Computed values

* gaseous WOF, name: fluorooxotungsten: binary-encounter-Bethe (BEB) theory on G0W0 levels//ωB97X-D3(BJ) (remark: not checked against measurements) ⟨σ_ion v⟩ for Maxwellian electrons at kT_e = 2 eV 2.3e-16 m³/s, ⟨σ_ion v⟩ for Maxwellian electrons at kT_e = 3 eV 1.8e-15 m³/s, ⟨σ_ion v⟩ for Maxwellian electrons at kT_e = 5 eV 1.1e-14 m³/s, ⟨σ_ion v⟩ for Maxwellian electrons at kT_e = 10 eV 5.4e-14 m³/s
* additional B atom in a-Ti₆₀Ni₄₀, in one cell, at the most stable site, with nearby atoms Ni 2.17, Ti 2.33, Ti 2.34, Ti 2.38, Ti 2.43, Ti 2.43, Ti 2.43, Ti 2.47, Ti 2.97 Å away, without zero-point energy: RPBE on rescaled r2SCAN geometries (remark: not checked against measurements; a site's energy may be too low, if the glass itself settled; a most stable site has a host atom moved to another place, and a lower one may have been missed; a learned potential made the glass) dissolution energy at the most stable site, per atom, with α-rhombohedral B as reference -1.17 eV
* monoclinic ZrO2 (P21/c), Cl on O's site, on the O site with 3 Zr neighbours at a mean 2.09 Å, net spin 1 μB at charge +2 and 0 μB at charge +1: HSE06 (remark: one charge is never the lowest (negative U); from an extrapolated curve; such barriers missed their lab check, and real ones can be far lower) non-radiative electron-capture barrier by Marcus theory, starting from charge state +2 2.44 eV
* bare p(2×2)-reconstructed Si₀.₅Ge₀.₅(100) surface with buckled dimers, one impact of a neutral 50 eV Ar atom, incident along the normal, on a line that passes 0.80 Å from Ge at the top and 1.81 Å from Ge 1.5 Å below the top, slab at 0 K: r2SCAN molecular dynamics (remark: one trajectory, not a mean) maximum depth d_max of Ar below the topmost host atom (negative above it) 0.72 Å, projectile–Ge distance of closest approach 1.40 Å, projectile–Si distance of closest approach 1.57 Å, maximum E_recoil over all Si atoms of the slab 13.60 eV, maximum E_recoil over all Ge atoms of the slab 22.53 eV